r²SCAN+rVV10 run on monoclinic indium sesquitelluride (#14) finished: D_calc = 5.41 g/cm^3, formation energy with respect to competing phases = 32 meV per atom, cohesive energy Ec = 2.95 eV/atom [experiment: In2Te3 (F-43m): cohesive energy 2.72 eV per atom (heats of formation); In2Te3 (cubic, F-43m): density 5.75 g/cm³ (298 K)]
r²SCAN+rVV10 run on orthorhombic ThPbF₆ (#51) finished: enthalpy of formation = -3.78 eV/atom
PET-OMat run on monoclinic NiCu₂O₃ (#12), temperature: 1200 finished: difference between the highest and lowest coefficients of linear thermal expansion along the lattice axes over 300–1200 K, from molecular dynamics with a universal machine-learning interatomic potential = 14.0 ppm/°C
r²SCAN linear response, Monte Carlo run on Mn2SeS (P-6m2), transition: Néel finished: T_N (linear response) = 537 K
PBE run on monoclinic ordered NaGa₀.₅Al₀.₅S₂ (#7) finished: D_calc = 2.36 g/cm^3, formation energy with respect to competing phases = -15 meV per atom, cohesive energy Ec = 3.65 eV/atom
r2SCAN run on BaPa2O6 (P-3m1) finished: high-frequency dielectric constant = 4.84, lowest optical phonon frequency ω_opt(Γ) = 87 cm-1, maximum zone-center phonon frequency with LO-TO splitting = 715 cm-1
r²SCAN+rVV10 run on CuAl2Cl8 (P21/c) finished: theoretical Eg (direct) = 1.24 eV
r2SCAN run on ZnSiSb2 (I-42d) finished: net magnetic moment μ = 0.00 μB/atom